First-principles data

compound; space group; case; functional; mean density of states in a window of roughly ±0.4 eV centred on EF [states/eV per atom]
Sr3Ga2As4; C2/m; cadmium substituting for gallium, 1 in 6; hybrid DFT (HSE06); 0.179